Computed values

- Au<sub>3</sub>InSb<sub>2</sub> (#139), applied [100]–[001] shear of +3.6%: DFT (r2SCAN) D(E) averaged from about 0.2 eV below to about 0.2 eV above E<sub>F</sub> 0.391 states/eV per atom, ΔE vs. the undeformed cell 0.722 meV/atom, shearing stress (τ) 0.269 GPa
- CaCuMgSi2 (I-4m2): DFT (r2SCAN) calculated band-gap energy 0.00 eV
- CrNi<sub>5</sub> (#65): r2SCAN+rVV10 mean atomic volume 10.7 Å³ per atom
- Ga<sub>2</sub>AlBN<sub>4</sub> (#111): DFT (LDA) incompressibility 247 GPa